Formula, Symmetry, Case, Functional, Remark, Result
(001) trirutile lithium hexafluorogermanate surface, -, film thickness 8.8 Å, HSE, -, surface energy per unit area 0.27 J m-2
Au3Ag2In3, P63/mcm, -, PET-MAD-S 1.6 (machine-learned potential), without LO-TO splitting, highest Γ-point phonon frequency 162 cm-1